| Crystal | Space group | Method | Result |
|---|---|---|---|
| CsMoO2(NO3)3 | C2 | DFT (r2SCAN) | occupation n_5p per Cs atom 6.0; Cs 5p-band center vs. VBM (occupied states) -5.16 eV; occupation n_4d per Mo atom 3.5; Mo 4d-band center vs. VBM (occupied states) -3.77 eV; occupation n_2p per N atom 1.8; N 2p-band center vs. VBM (occupied states) -7.53 eV |
| C11H11ClO3 | P2_1 | r2SCAN+rVV10 | occupation n_3p per Cl atom 5.0; Cl 3p-band center vs. VBM (occupied states) -4.23 eV |
| Na2C2O4 | P21/c | DFT (r2SCAN) | occupation n_2p per C atom 1.9; C 2p-band center vs. VBM (occupied states) -6.11 eV; occupation n_2p per O atom 4.8; O 2p-band center vs. VBM (occupied states) -2.93 eV |
| Ba3Pt4Zn4 | I-43m | DFT (r2SCAN) | occupation n_5p per Ba atom 6.0; barycentre of the filled part of the Ba 5p band referenced to the Fermi energy -13.64 eV; occupation n_5d per Pt atom 9.5; barycentre of the filled part of the Pt 5d band referenced to the Fermi energy -2.59 eV; occupation n_3d per Zn atom 10; barycentre of the filled part of the Zn 3d band referenced to the Fermi energy -7.17 eV |
| C22H28N2NiO10 | P-1 | r2SCAN+rVV10 | occupation n_2p per N atom 3.5; N 2p-band center vs. VBM (occupied states) -4.82 eV; occupation n_1s per H atom 0.6; H 1s-band center vs. VBM (occupied states) -6.22 eV; occupation n_3d per Ni atom 8.3; Ni 3d-band center vs. VBM (occupied states) -1.24 eV |
| Ti6CO2N3 | C2/m | DFT (r2SCAN) | occupation n_3d per Ti atom 2.5; barycentre of the filled part of the Ti 3d band referenced to the Fermi energy -3.82 eV; occupation n_2p per C atom 3.4; barycentre of the filled part of the C 2p band referenced to the Fermi energy -4.17 eV; occupation n_2p per O atom 5.0; barycentre of the filled part of the O 2p band referenced to the Fermi energy -6.90 eV |
| Ni4IrCu | C2/m | DFT (r2SCAN) | occupation n_3d per Ni atom 8.8; barycentre of the filled part of the Ni 3d band referenced to the Fermi energy -2.10 eV; occupation n_5d per Ir atom 8.1; barycentre of the filled part of the Ir 5d band referenced to the Fermi energy -3.56 eV; occupation n_3d per Cu atom 9.7; barycentre of the filled part of the Cu 3d band referenced to the Fermi energy -3.09 eV |
| CsK2LiCl4 | Cmcm | r2SCAN+rVV10 | occupation n_5p per Cs atom 6.0; Cs 5p-band center vs. VBM (occupied states) -6.04 eV; occupation n_3p per K atom 6.0; K 3p-band center vs. VBM (occupied states) -10.79 eV; occupation n_3p per Cl atom 5.8; Cl 3p-band center vs. VBM (occupied states) -0.68 eV |
| C16H16N4O6S2 | P-1 | r2SCAN+rVV10 | occupation n_2p per C atom 2.8; C 2p-band center vs. VBM (occupied states) -5.06 eV; occupation n_1s per H atom 0.6; H 1s-band center vs. VBM (occupied states) -7.06 eV; occupation n_2p per O atom 4.9; O 2p-band center vs. VBM (occupied states) -3.22 eV |
| SrCo4Ga8 | I4/mmm | DFT (r2SCAN) | occupation n_3d per Co atom 7.8; barycentre of the filled part of the Co 3d band referenced to the Fermi energy -2.45 eV; occupation n_4s per Ga atom 1.1; barycentre of the filled part of the Ga 4s band referenced to the Fermi energy -6.91 eV; occupation n_4p per Ga atom 2.3; barycentre of the filled part of the Ga 4p band referenced to the Fermi energy -4.16 eV |
| SmPdSb2 | P4/nmm | DFT (r2SCAN) | occupation n_5p per Sb atom 3.4; barycentre of the filled part of the Sb 5p band referenced to the Fermi energy -3.04 eV |
| RhIr2Zn5 | I4/mmm | DFT (r2SCAN) | occupation n_4d per Rh atom 8.8; barycentre of the filled part of the Rh 4d band referenced to the Fermi energy -2.30 eV; occupation n_5d per Ir atom 8.5; barycentre of the filled part of the Ir 5d band referenced to the Fermi energy -2.64 eV; occupation n_3d per Zn atom 10; barycentre of the filled part of the Zn 3d band referenced to the Fermi energy -7.44 eV |
| Zr2TiPd4P4 | Pm | DFT (r2SCAN) | occupation n_4d per Zr atom 3.1; barycentre of the filled part of the Zr 4d band referenced to the Fermi energy -3.16 eV; occupation n_3d per Ti atom 2.9; barycentre of the filled part of the Ti 3d band referenced to the Fermi energy -2.35 eV; occupation n_4d per Pd atom 9.2; barycentre of the filled part of the Pd 4d band referenced to the Fermi energy -4.00 eV |
| PdAu6In | Amm2 | DFT (r2SCAN) | occupation n_4d per Pd atom 9.5; barycentre of the filled part of the Pd 4d band referenced to the Fermi energy -2.43 eV; occupation n_5d per Au atom 9.7; barycentre of the filled part of the Au 5d band referenced to the Fermi energy -4.46 eV; occupation n_5s per In atom 1.3; barycentre of the filled part of the In 5s band referenced to the Fermi energy -6.23 eV |
| Ta2RhSe6 | C2/m | r2SCAN+rVV10 | occupation n_4d per Rh atom 8.1; barycentre of the filled part of the Rh 4d band referenced to the Fermi energy -2.07 eV; occupation n_5d per Ta atom 3.8; occupation n_4p per Se atom 4.3; barycentre of the filled part of the Se 4p band referenced to the Fermi energy -3.08 eV |
| C2H4LiO5P | P2_1/c | r2SCAN+rVV10 | occupation n_2p per O atom 4.9; O 2p-band center vs. VBM (occupied states) -2.82 eV |